First-principles data

| Compound | Space group | Case | Method | Remark | ²⁹Si isotropic hf coupling (A_xx + A_yy + A_zz)/3 [MHz] | b(²⁹Si) (A∥ = a + 2b) [MHz] |
|---|---|---|---|---|---|---|
| 4H-SiC | #186 | complex of a silicon antisite on the carbon site and silicon-site vanadium, 4H polytype, charge +2, spin 1/2, on the hexagonal site of C and the hexagonal site of Si, about Cs symmetry, nucleus: Si with 4 C at 1.86 to 1.93 Å and 1 V at 2.64 Å, 2.64 Å from the atom with the most spin | r2SCAN on HSE06 geometries | the isotropic part lacks core polarization | -6.61 | 0.39 |
| Si | - | platinum–sodium complex (Pt_Si–Na_i), charge 0, spin 1/2, about C1 symmetry, nucleus: Si with 3 Si at 2.28 to 2.50 Å, 1 Pt at 2.37 Å and 1 Na at 2.56 Å, 2.37 Å from the atom with the most spin | DD-PBE0 on HSE06 geometries | the ground state is unsure; the isotropic part lacks core polarization | -23.3 | -4.51 |
| beta-Si3N4 | P63/m | Ir on Si's site, charge 0, spin 1/2, about Cs symmetry, nucleus: Si with 4 N at 1.69 to 1.74 Å, 3.13 Å from the atom with the most spin, mean of 2 alike | PBEsol on HSE06 geometries | the isotropic part lacks core polarization | -30.1 | -1.77 |
| quartz (SiO2) | #154 | carbon–zirconium complex (C_O–Zr_Si), charge +1, spin 1/2, about C1 symmetry, nucleus: Si with 4 O at 1.59 to 1.65 Å, 2.73 Å from the atom with the most spin | DD-PBE0 on HSE06 geometries | a lower, rearranged state exists; the isotropic part lacks core polarization | -3.43 | -1.37 |